Computed values

compound	symmetry	system	theory	remark	result
orthorhombic AlCoIrTi	Pmmm	-	LAK	doubtful: it includes the strain energy of another functional's geometry	formation energy -0.80 eV/atom
hexagonal MnSe	P6<sub>3</sub>/mmc	-	PW91	not the ground state	D(E) averaged from about 0.2 eV below to about 0.2 eV above E<sub>F</sub> 0.601 states/eV per atom; Fermi-surface average of v<sub>F</sub> 4.326 10⁵ m/s; spin polarisation of the electronic states near the Fermi level 7.11 %; max. atomic spin moment m<sub>s</sub> 4.134 Bohr magnetons
C<sub>2</sub>GeTi<sub>3</sub> MAX phase	-	-3% [1-100] uniaxial strain	PET-OMAD-S (machine-learned potential)	-	total energy per atom referenced to zero strain 9.694 meV/atom; stress along the uniaxial loading direction (positive for tension) -8.708 GPa
LiTaRu2	Fm-3m	on the lattice of LiWRu2	PBE+SOC	-	D(E) averaged from about 0.2 eV below to about 0.2 eV above E<sub>F</sub> 0.808 states/eV per atom; Fermi-surface average of v<sub>F</sub> 3.883 10⁵ m/s